Calculated properties

formula	symmetry	theory	atomic volume [Å³/atom]
tetragonal Sc4RuIr3	I4/mmm	r2SCAN	16.4
monoclinic K4AsH	C2/c	r2SCAN+rVV10	36.2